First-principles data

Crystal  Symmetry  Case  Functional  Remark  Result
Cs2La2OSe3  P3m1  -  SevenNet-l3i5 (machine-learned potential)  without LO-TO splitting  top optical phonon 290 cm⁻¹
Hf₂RhCu₃Al₂  P3m1, No. 156  -  PET-OMat-S (machine-learned potential)  -  bulk modulus 137 GPa
TiSe2  -  sheet  LDA  -  lowest optical phonon at the zone centre (negative if imaginary) 139.4 cm⁻¹
FeInO4  P21/c  -  r²SCAN  -  mean distance from the Fe site to its 6 nearest neighbours 1.867 Å
TaW₃Cu₂  Cmmm, No. 65  -1.5% uniaxial strain parallel to [010]  EAM (force field)  doubtful: it relaxed to a cell whose proportions differ from the given one's by over 8%  energy relative to the unstrained cell 2.789 meV/atom; uniaxial stress, positive in tension -3.878 GPa
NaLiTa2S4  P-3m1  -  r²SCAN  -  bulk modulus 90 GPa
Li₂Si₃O₇  Pbcm, No. 57  +1.6% uniaxial strain parallel to [100]  HSE06  doubtful  hole mass (harmonic mean over directions) 4.115 m_e
YbBr₂  Pnnm, No. 58  -  MACE-MPA-0 (machine-learned potential)  doubtful  bulk modulus 29 GPa